Calculated properties

Compound	System	Functional	Remark	ΔG_ads (harmonic approximation, 200 °C, 10 Pa) [eV]	ΔG_ads (harmonic approximation, 300 °C, 10 Pa) [eV]	ΔG_ads (harmonic approximation, 400 °C, 10 Pa) [eV]
adsorbed Si3H8 on the silicon-terminated (210) surface of HfSi (indexed with b < c < a)	-	r2SCAN+rVV10//rev-vdW-DF2	the same calculation in rev-vdW-DF2 missed its lab check on binding energies; an adsorbate has partly split	-1.14	-0.83	-0.52
SiI4 adsorbed on the Si-terminated Mo3Si(110) surface	-	r2SCAN+rVV10//rev-vdW-DF2	the same calculation in rev-vdW-DF2 missed its lab check on binding energies; some starts fell apart, so it may be short-lived	-1.11	-0.85	-0.58
vtms adsorbed on Al-terminated θ-CuAl2(001)	vtms: vinyltrimethylsilane, SiC5H12	r2SCAN+rVV10//rev-vdW-DF2	the same calculation in rev-vdW-DF2 missed its lab check on binding energies	-0.33	-0.04	0.24
CH3OH adsorbed on N-terminated ε-TaN(10-11)	-	optB88-vdW//rev-vdW-DF2	the same calculation in rev-vdW-DF2 missed its lab check on binding energies	-0.33	-0.09	0.15
C2H2 adsorbed on the (110) facet of tetragonal-phase MoSi2 terminated by molybdenum and silicon	-	optB88-vdW//rev-vdW-DF2	the same calculation in rev-vdW-DF2 missed its lab check on binding energies	-1.72	-1.46	-1.19
surface-bound CH2NH on IrSi (011) in the b < a < c axis setting, Si-terminated	-	r2SCAN+rVV10//rev-vdW-DF2	the same calculation in rev-vdW-DF2 missed its lab check on binding energies	-0.59	-0.31	-0.04
CH3OH* on Co/Si-terminated CoSi2(110)	-	r2SCAN+rVV10//rev-vdW-DF2	the same calculation in rev-vdW-DF2 missed its lab check on binding energies	0.41	0.64	0.88
RhF5* on Rh(111)	-	optB88-vdW//rev-vdW-DF2	the same calculation in rev-vdW-DF2 missed its lab check on binding energies	-3.41	-3.13	-2.84